Calculated properties

BeCN2 (space group #8) by r²SCAN+rVV10 -> mean net atomic charge of Be from Bader analysis 1.71 e, mean net atomic charge of C from Bader analysis 1.53 e, mean net atomic charge of N from Bader analysis -1.62 e